DFT results

Q: What does r2SCAN meta-GGA give for cubic Mn₂RuSi (F4̄3m)?
A: The R at λ = 450 nm is 52 %, the R at λ = 550 nm is 49 %, the R at λ = 633 nm is 51 % and the R at λ = 650 nm is 51 %.

Q: What does r2SCAN+rVV10 give for 2H-VS₂?
A: The ΔE to next VB (same spin) is 0.00 eV.

Task: estimate the r2SCAN meta-GGA result for cubic Tm₃Rh₄Ge₁₃ (Pm3̄n).
Answer: shortest Rh–Ge bond length 2.47 Å, d_NN(Ge–Ge) 2.61 Å and shortest Tm–Ge bond length 3.09 Å

Q: What does r2SCAN meta-GGA give for trigonal ScHfCu₂Sn₂ (P3m1)?
A: The absolute value of the nuclear quadrupole coupling constant of hafnium is 1045 MHz and the position of the highest-frequency peak in the hafnium NQR spectrum is 224 MHz.